Se2V, 2D slab by HSE06 (remark: doubtful: this k-mesh is coarse for a metal) => E_vac − EF 4.9 eV
GaNaSeTe, 2D slab by GGA-PBEsol (remark: doubtful) => E_vac − EF 4.7 eV